Simulation summary

yttrium oxyfluoride (YOF) (P2$_1$/c, #14) by DFT (r2SCAN) -> static dielectric constant 10
Zn$_2$NBr (Pna2$_1$, #33) by DFT (r2SCAN) -> volume 18 Å³/atom
LaPS (Pnma, #62), hole carriers by r²SCAN + spin-orbit coupling (remark: The undoped crystal's own electrons and holes change the coefficient by 10 μV/K or more up to 10¹⁹ per cm³ at 600 K and up to 10²⁰ at 900 K, and the second set's often at heavier doping and lower temperature too. Those values, of which some even have their sign reversed, hang on the gap, and on giving electrons and holes the same relaxation time. r2SCAN usually makes a gap too narrow. HSE06 gives these bands a gap of 0.73 eV) -> Seebeck coefficient at 900 K (doping 1e+18 per cm³) -235 μV/K, Seebeck coefficient at 900 K (doping 1e+19 per cm³) -78 μV/K, Seebeck coefficient at 900 K (doping 1e+20 per cm³) 321 μV/K, Seebeck coefficient at 900 K (doping 1e+21 per cm³) 153 μV/K
HfSnSi$_2$O$_7$ (C2, #5), hole carriers by r²SCAN + spin-orbit coupling -> Seebeck coefficient at 900 K (doping 1e+18 per cm³) 797 μV/K, Seebeck coefficient at 900 K (doping 1e+19 per cm³) 598 μV/K, Seebeck coefficient at 900 K (doping 1e+20 per cm³) 400 μV/K, Seebeck coefficient at 900 K (doping 1e+21 per cm³) 204 μV/K
Rb$_2$PtC$_2$ (P$\bar{3}$m1, #164) by HSE06 + spin-orbit coupling -> undoped carriers of each sign (900 K) 2.9e+16 per cm³
NiSiTe (Pca21), at 300 K by DFT (r2SCAN) -> cubic forces at classical thermal displacements percent of harmonic 16, four phonon percent of heat carrying phonons scattering 3, tunnelling percent of conductivity 1
BaLaAuS$_3$ (Cmcm, #63), electrons as charge carriers by HSE06 + spin-orbit coupling -> Seebeck coefficient at 300 K (doping 1e+18 per cm³) -496 μV/K, Seebeck coefficient at 300 K (doping 1e+19 per cm³) -301 μV/K, Seebeck coefficient at 300 K (doping 1e+20 per cm³) -127 μV/K, Seebeck coefficient at 300 K (doping 1e+21 per cm³) -35 μV/K
Na2SrP4O12 (P4/nbm) by DFT (r2SCAN) -> strongest infrared line 954 cm-1, strongest infrared line's intensity 4094 km/mol, total infrared intensity 11462 km/mol, highest polar longitudinal frequency 1349 cm-1